Calculated properties

* Al2CuSn (space group C2/m), under 0.5 GPa: TPSS calculated E_gap 0.00 eV